First-principles data

reaction MoO<sub>2</sub>I<sub>2</sub>* + Al* → MoO<sub>2</sub>I* + AlI* on the Mo(111) surface
functional: r2SCAN+rVV10//rev-vdW-DF2
remark: this method puts whole depositions too far uphill; a bond is so stretched that an adsorbate may be little more than its pieces; a pose with a barely broken bond is lower
reaction energy with each species adsorbed separately: 0.63 eV

elementary step SiH<sub>3</sub>Cl* → SiH<sub>3</sub>* + Cl* on the Si termination of NbSi<sub>2</sub>(10-12) at 6.5 nm⁻² Br precoverage, in-plane cell area 1.53 nm²
functional: RPBE//rev-vdW-DF2
remark: not checked against measurements; the surface itself rearranges
reaction energy with each species adsorbed separately: 0.84 eV

ZrO<sub>2</sub> glass, reaction Zr-O + H2S → Zr-SH + H-O of one molecule with one Zr-O bond, search over bonds of this kind, lowest result
functional: PBE0-D3(BJ) on r2SCAN+rVV10 geometries
remark: the same calculation in r2SCAN+rVV10 missed its lab check on reaction energies; a learned potential made the glass; the search is unsure in glasses with a metal
ΔE<sub>r</sub> with respect to the isolated gas molecule and the empty glass host (exothermic if < 0): 0.03 eV

reaction Al(acac)Cl2* → AlCl2* + acac* on Al/Cu-terminated η2-CuAl(001) (axes b < c < a), acac: acetylacetonate
functional: r2SCAN+rVV10//rev-vdW-DF2
remark: this method puts whole depositions too far uphill
reaction energy with each species adsorbed separately: 0.96 eV

the reaction AlH(Cp)* → AlH* + (Cp)* on Al-terminated D023-ZrAl3(110)
functional: r2SCAN+rVV10//rev-vdW-DF2
remark: this method puts whole depositions too far uphill
reaction energy with each species adsorbed separately: 0.18 eV

the reaction SiH4* + F* → SiH3* + HF* on Si-terminated Mo5Si3(110)
functional: optB88-vdW//rev-vdW-DF2
remark: not checked against measurements
reaction energy with each species adsorbed separately: 0.75 eV

elementary step SiH<sub>2</sub>I<sub>2</sub>* → SiHI<sub>2</sub>* + H* on the Si termination of NiSi<sub>2</sub>(111) at 15.6 nm⁻² Ni precoverage, in-plane cell area 1.15 nm²
functional: rev-vdW-DF2
remark: not checked against measurements; an adsorbed state may be short-lived; it may split as it lands
reaction energy with each species adsorbed separately: 0.03 eV

reaction Si(CH3)3(OCH(CH2N(CH3)2)(CH3))* → Si(CH3)2(OCH(CH2N(CH3)2)(CH3))* + CH3* on Cu(111)
functional: RPBE//rev-vdW-DF2
remark: not checked against measurements
reaction energy with each species adsorbed separately: 1.19 eV

*HN(CH<sub>3</sub>)<sub>2</sub> → *CH<sub>3</sub>NHCH<sub>2</sub> + *H on the Co/Si-terminated CoSi<sub>2</sub>(110) facet
functional: optB88-vdW//rev-vdW-DF2
remark: not checked against measurements
reaction energy with each species adsorbed separately: -0.04 eV

hydroxylated hexagonal La<sub>2</sub>O<sub>3</sub>(0001) surface with 10.0 OH/nm², reaction O-H* + O-Ti(NMe2)3* → (O)2Ti(NMe2)2* + HNMe2 (later ligand exchange; following O-H* + Ti(NMe2)4 → O-Ti(NMe2)3* + HNMe2; the grafted Ti is bonded to one O and one OH of the surface), A = 1.20 nm² per surface cell
functional: RPBE//r2SCAN+rVV10
remark: not checked against measurements
reaction energy ΔE before by-product desorption, products adsorbed: -0.06 eV

H elimination from adsorbed Si<sub>3</sub>H<sub>8</sub> to adsorbed SiH<sub>3</sub>SiHSiH<sub>3</sub> on Si-terminated IrSi(011) (lattice axes b < a < c) carrying 7.6 preadsorbed Si/nm², in-plane cell area 1.57 nm²
functional: optB88-vdW//rev-vdW-DF2
remark: not checked against measurements
reaction energy with each species adsorbed separately: -1.14 eV

otherwise pristine Si(001)-2×1 surface except for one Ge atom located just underneath the site, reaction SiH3* → SiH2* + H* (decomposition of an adsorbed fragment; the group's H moves to a surface Si atom that is three or more bonds from its site) at the two atoms of one dimer (Si-SiH3 and Si-H), A = 2.36 nm² per surface cell
functional: RPBE//r2SCAN+rVV10
remark: not checked against measurements; a bare dimer is flat rather than buckled in some state
reaction energy ΔE: 0.74 eV
ΔE<sub>r</sub> to the product at the lowest-energy site found: -0.76 eV